Computed values

compound; space group; system; method; remark; result
amorphous indium zinc oxide with an atomic In:Zn ratio of 1:1; -; "Zn atom (bonded to 4 O; 3.97 Å from the defect) at an O vacancy (charge +2; the missing O was bonded to 1 In and 2 Zn; nearest metals Zn at 2.0 Å, In at 2.1 Å, Zn at 2.4 Å, Zn at 3.4 Å and Zn at 3.4 Å)"; LAK on r2SCAN geometries; "such values missed their lab check; a learned potential made the glass; includes a lasting rearrangement of the glass"; ⁶⁷Zn NMR quadrupolar coupling parameter C_Q 18.4 MHz
ZrN; Fm-3m; [111] tensile test at a constant confining pressure of 8 GPa, other stresses relaxed, stress and strain measured from the hydrostatically compressed state; r2SCAN; -; "volume change at 15% tensile strain 7.1 %; volume change at 17.5% tensile strain 8.7 %; volume change at 20% tensile strain 10.3 %"
the aqueous cleavage of the B-O bond of B(OH)2-OPO(OH)2 (a cluster model of borophosphosilicate glass) by H3PO4; -; 3 further explicit waters, etchant at 1 mol/L, associative path; B3LYP-D4/C-PCM; "this method missed its lab check; a lower path may exist"; increase in Gibbs energy at 25 °C across the pair of points setting the barrier in ωB97M-V 25.8 kJ mol⁻¹
pristine (110) surface of rutile SnO2; -; ordered monolayer of the sulfonic acid C4H10O3S (R-SO3H → RSO3* + H*, R = butyl, H* on a surface anion), 4.66 molecules per square nanometre, with 2 in the computational cell; r2SCAN+rVV10 on rev-vdW-DF2 geometries; "not checked against measurements; sensitive to the slab's thickness; not every molecule is bonded to the surface"; reaction energy per molecule relative to the uncoated surface and gas-phase molecules (negative = favorable) -2.64 eV
zinc-blende InP; -; phosphorus-site oxygen next to indium-site beryllium, charge +2, Cs symmetry, further mode above the host's phonon bands: the 2nd highest of 4, largest on a P with 4 In as neighbours; r2SCAN; -; harmonic wavenumber 357 cm-1
Pt on Si's site near the interface of pseudomorphic Si0.75Ge0.25 on Si(001); -; 1.9 Å into the Si from interface 1, at a site bonded to 4 Si; HISS; one site in one model; "Hubbard U of the defect level, U_eff, with q = +1 as the middle charge state 0.31 eV; Hubbard U of the defect level, U_eff, with q = 0 as the middle charge state 0.64 eV; Hubbard U of the defect level, U_eff, with q = -1 as the middle charge state 0.44 eV"
the reactant complex of the gas-phase ligand exchange HfH3(CH3O) + BH3 → HfH4 + BH2OCH3; -; singlet; ωB97X-D3(BJ); -; "entropy with respect to the infinitely separated reactants (298 K, 1 bar) -142.0 J/(mol K); d(Hf–B) of the additional bond between the reactants 2.31 Å; Hf-B MBO (additional reactant–reactant bond) 0.49; d(Hf–H) of the additional bond between the reactants 2.15 Å; Hf-H MBO (additional reactant–reactant bond) 0.26; d(H–B) of the additional bond between the reactants 1.25 Å"
reaction AlH(hfac)* → Al(hfac)* + H* on Cu(111); -; hfac: hexafluoroacetylacetonate; rev-vdW-DF2; this method missed its lab check; transition-state energy relative to the adsorbed reactant 0.18 eV
amorphous indium gallium oxide with an atomic In:Ga ratio of 1:2; -; "O atom (bonded to 3 Ga; 2.69 Å from the defect) at interstitial H (charge -1; as H on metal; nearest metals Ga at 1.6 Å, Ga at 1.8 Å, Ga at 2.9 Å, Ga at 3.1 Å and In at 3.2 Å)"; r2SCAN; "not checked against measurements; a learned potential made the glass; usually not the lowest form at this charge; includes a lasting rearrangement of the glass; without the cell's charged background, about 0.2 eV higher per unit of positive charge; with the core hole its sign may differ"; "initial-state contribution to the O 1s binding energy shift from the average over O atoms in the defect-free film 0.37 eV; initial-state chemical shift of the O 1s XPS binding energy from the same atom's defect-free value -0.20 eV"
elementary step HCHO* → CH2* + O* on Ir(111) precovered with 1.9 cyclopentadienyl groups per nm²; -; A = 1.61 nm²; harmonic transition-state theory on r2SCAN+rVV10//rev-vdW-DF2; "the same calculation in rev-vdW-DF2 missed its lab check on clean surfaces' barriers; the layer has a lower arrangement that the search missed"; "log10 kf(200 °C) in s⁻¹ 2.2; log10 kf(300 °C) in s⁻¹ 4.2; log10 kf(400 °C) in s⁻¹ 5.5"
the reaction Al(CH3)3* → Al(CH3)2* + CH3* on Al-terminated γ-TiAl(110) precovered with 17.5 F per nm²; -; 1.37 nm² cell; rev-vdW-DF2; "this method missed its lab check on clean surfaces' barriers; the layer has a lower arrangement that the search missed; the barrier may be too high, as the path starts above the reactants' lowest state; the surface itself rearranges; the search may have missed a lower arrangement of the layer; may include a further rebuilding of the surface; it binds differently on the clean surface"; transition-state destabilisation relative to the clean surface, both energies referenced to the gas (positive = less stable) 0.76 eV
zinc-blende GaAs; F-43m; interstitial iron atom, total spin moment of 4 μB in the +2 charge state and 3 μB in the +1 charge state, with a metastable structure in the +1 charge state; HSE06; such barriers missed their lab check, and real ones can be far lower; "Marcus electron-capture barrier, q = +2 1.22 eV; Marcus activation energy for hole capture by the defect in charge state +1 0.06 eV"
amorphous gallium zinc oxide with an atomic Ga:Zn ratio of 1:5; -; "Zn atom (bonded to 4 O; 3.95 Å from the defect) at interstitial H (charge -1; as a hydroxyl; nearest metals Zn at 2.2 Å, Zn at 2.3 Å, Zn at 2.3 Å, Zn at 2.4 Å and Zn at 2.5 Å)"; LAK on r2SCAN geometries; "such values missed their lab check; a learned potential made the glass; it may ionize in a larger cell; metals trap two of the electrons, and in HSE06 such forms are almost never as stable as charge +1"; ⁶⁷Zn NMR quadrupolar coupling parameter C_Q 21.6 MHz
SiC; P63mc; N replacing Si at an edge-type threading dislocation with an a-type Burgers vector, 4H, Burgers vector b = 1/3⟨11-20⟩, dislocation line ∥ [0001], (1-100) glide plane, most stable core found, one defect every 10.1 Å along the dislocation; r2SCAN; "this method missed its lab check in Si; may not be converged with the cell's size; a better reconstructed core would probably bind less"; "defect–dislocation interaction energy, attraction counted as positive, Fermi energy 0.69 eV above the valence band edge 5.59 eV; defect–dislocation interaction energy, attraction counted as positive, Fermi energy 1.38 eV above the valence band edge 5.56 eV"
SiH3CH3* dissociation to SiH2CH3* + H* on the (112) face of Si-terminated tetragonal MoSi2 carrying 4.0 PF3 per nm²; -; A = 1.24 nm²; harmonic transition-state theory on optB88-vdW//rev-vdW-DF2; "the same calculation in rev-vdW-DF2 missed its lab check on clean surfaces' barriers; the surface itself rearranges; the layer rearranges into a lower form than its reference; the layer has a lower arrangement that the search missed; counts from the reactant's rearranged layer; the top may be too high, as its layer is in a higher form than the reactant's; the search may have missed a lower arrangement of the layer; only an estimate, as no saddle converged"; "log10 kf(200 °C) in s⁻¹ 1.1; log10 kf(300 °C) in s⁻¹ 3.0; log10 kf(400 °C) in s⁻¹ 4.4"
N on O's site near the interface of amorphous Al2O3 on amorphous InGaZn4O7; -; 0.0 Å into the amorphous Al2O3 from interface 1, at a site bonded to 2 Al + 2 Zn; HISS; "one site in one model; shallow levels aren't counted; includes a wider rearrangement of the stack; a more oxidized form may be more stable"; "energetically favored charge state with the Fermi level at the top of the valence band of amorphous InGaZn4O7 3 e; charge state of lowest formation energy at the conduction band minimum of amorphous InGaZn4O7 -1 e"
HfZrO4; Pc; hafnium-site strontium next to hafnium-site aluminum, polar orthorhombic phase, Hf and Zr in alternate (001) planes, charge -3, atom: Sr with 8 O at 2.34 to 3.06 Å, part of the defect; PBEsol ΔSCF on r2SCAN geometries; such values missed their lab check, which had only other elements; Sr 3d core-level binding energy shift relative to substitutional Sr on the Hf site in charge state -2 0.19 eV
Ti3AlC–monoclinic HfO2–Ti3AlC junction with all three layers (001)-oriented; -; "Hf atom (bonded to 1 N at 2.06 Å and 5 O at 2.09 to 2.41 Å; bonded to the added N; 2.9 Å into the monoclinic HfO2(001) from the electrode's outer plane) at N on O's site (1.7 Å into the monoclinic HfO2(001) from the electrode's outer plane) in a stack"; r2SCAN ΔSCF; "atoms' shifts narrowly missed their lab check; one small model of the interface; atoms move off their sites; the stack's own moments are left out; a final state screened by an electron from the metal, up to 1 eV under the poorly screened one; the oxide's binding energies are probably too high"; EB^F(Hf 4f, solid) − EB^V(Hf 4f, HfF4 gas) -8.97 eV
polar orthorhombic (Pca21) HfO2 with Mg on 3.12% of the cation sites and Mo on 3.12% of the cation sites; -; stress-free, one quasi-random Hf30MgMoO64 cell; r2SCAN; not checked against measurements; mean optical dielectric constant 4.81
initially bare Mo(110), then modified (added N: 10.7 per nm²); -; recoil ejection of N from the surface, kick along the outward normal to the N atom, which has 3 N-Mo bonds to the surface and lies 0.33 Å below the highest atom, 0.84 nm² cell at 0 K; r2SCAN+rVV10 on r2SCAN geometries; the same calculation in r2SCAN missed its lab check on differences between elements' cohesive energies; E_removal (neutral N to infinite separation, unrelaxed) 7.20 eV
zircon-type ZrSiO4; -; zirconium-site yttrium next to silicon-site aluminum, charge -1, spin 1/2, about Cs symmetry, nucleus: Zr with 8 O at 2.11 to 2.28 Å, 2.28 Å from the atom with the most spin; DD-PBE0 on HSE06 geometries; -; "⁹¹Zr quadrupole coupling constant CQ -16.8 MHz; N↑ − N↓ in the atom's Voronoi cell -0.012 electrons"
Ta on the Ru site at the coincidence interface between RuAl(110) and Ti-terminated TiN(111); -; areal solute density 1/1.64 nm⁻², commensurate 13:21 surface cells, θ = 11.3°, ε(TiN) = 1.7%, -1.2%; r2SCAN; "this method missed its lab check; an idealized interface, with no sites tried inside the TiN; the conductor would break within itself first"; "Rice-Wang ΔW_sep per solute, solute retained on the cleaved RuAl surface (< 0 embrittling) -1.13 eV; solute effect on work of separation, ΔW_sep per unit area, solute on the RuAl cleavage surface -0.11 J/m2"
β-Si3N4(0001) slab capped with 6.0 NH2/nm² and 6.0 NH/nm²; -; "etch step (*N)SiF3 + Cl2(g) → *NCl + SiClF3(g) (Cl2 breaking the last Si-N back bond; once the site has reacted with 2 HF; the site also has a dative bond), in-plane cell area of 1.50 nm²"; r2SCAN+rVV10; "other bonds change too; the reference surface relaxed to a lower form"; "zero-point contribution to the activation barrier measured from the adsorbed reactant -0.02 eV; ΔZPE (separated reactants → TS) 0.00 eV; ΔE_ZPE (separated reactants → separated products) 0.00 eV"
wurtzite-type ZnO(0001) with a hydroxyl coverage of 5.6 bridging OH per nm²; -; reaction O-H* + SnCl4 → O-SnCl3* + HCl (first ligand exchange), simulation cell of area 1.08 nm²; HSE06-D3(BJ)//r2SCAN+rVV10; "not checked against measurements; other bonds change too; the polar slab has an unscreened field"; "E(pre-reaction complex) − E(surface) − E(gas-phase reactant) -3.15 eV; energy of reaction ΔEr (reactants and products both separated) -1.47 eV; net energy change for adsorption plus surface reaction, starting from separated reactants and excluding product desorption -2.11 eV; ΔE_des (gaseous product) 0.64 eV"